According to WC, Au7Rh (space group Fm-3m) (on the lattice of Ir7Rh) has a density of states within about 0.2 eV of the Fermi energy of 0.446 states/eV per atom.
At the HSE06 level, RbScO2 (space group P63/mmc) (+2% uniaxial strain along [1-100]) shows a lowest Γ-point phonon frequency excluding acoustic modes (imaginary reported as negative) of 67.08 cm⁻¹.
At the r²SCAN level, the indium gallium yttrium nitride InGaY₂N₄ (space group R3m, #160) (+2.4% [112̄0] uniaxial strain) shows a lowest Γ-point phonon frequency excluding acoustic modes (imaginary reported as negative) of 39.23 cm⁻¹.
According to HLE17, CuSiAsO (space group R3m, #160) has a m_e* of 0.32 m₀.
According to PET-OMat-S (machine-learned potential), Ba₂Eu₂InGa₃Al₄ (space group I4mm, #107) has a mean atomic volume of 27.5 A^3/atom.
At the PBEsol level, PbCd3Te4 (space group Cm) (remark: without LO-TO splitting) shows a highest phonon wavenumber at q = 0 (without LO–TO splitting) of 157 cm⁻¹.
At the revTPSS level, InAlBi₂ intermetallic (space group P4̄m2, #115) shows a mean atomic volume of 35.4 A^3/atom.
At the PBEsol level, the zirconium titanium cobalt silicide Zr₃TiCo₄Si₄ (space group I4mm, #107) shows a polycrystalline longitudinal sound velocity of 6.902 km s⁻¹, an isotropic aggregate V_S of 3.934 km s⁻¹ and an elastic-constant Debye temperature T_D of 536.8 K.
At the r²SCAN level, TaWNb2C4 (space group Pmm2) shows a ΔE_f of -0.25 eV/atom.
According to PBEsol, the cesium rubidium zinc iodide CsRbZn₂I₆ (space group Cm, #8) (remark: doubtful: it relaxed to a cell whose proportions differ from the given one's by over 8%) has a direction-averaged hole mass m_h (harmonic mean) of 0.766 m₀, a highest zone-center phonon frequency of the computed cell of 196.4 cm⁻¹ and a mixing energy relative to CsZnI₃ and RbZnI₃ in the Cmc21 structure of 0.132 meV atom⁻¹.
At the GAM level, NiCuBi2 (space group P-3m1) (remark: without LO-TO splitting) shows a highest phonon wavenumber at q = 0 (without LO–TO splitting) of 175 cm⁻¹.
According to HSE12s, Sr₂Al₃Sn intermetallic (space group R3̄m, #166) has a calculated E_gap of 0.00 eV.
At the PBEsol level, CaLa₂In intermetallic (space group P4/mmm, #123) shows a ΔE_f of -0.21 eV/atom.
According to r²SCAN, the yttrium silver arsenide YAgAs (space group P6₃/mmc, #194) (constrained to the YPdAs lattice) has a ⟨d_NN⟩ of 2.693 Å and an average distance from the Ag site to its 3 nearest neighbors of 2.487 Å.
At the HISS level, WRhCu₄ intermetallic (space group F4̄3m, #216) shows a density of states within about 0.2 eV of the Fermi energy of 0.387 states/eV per atom.
At the r²SCAN level, K2CdSnS4 (space group I-42m) (+1.5% biaxial strain in the (110) plane) shows a lowest Γ-point phonon frequency excluding acoustic modes (imaginary reported as negative) of 63.89 cm⁻¹, an average high-frequency dielectric constant of 4.446 and a long-wavelength refractive index n_∞ averaged over polarisation directions of 2.108.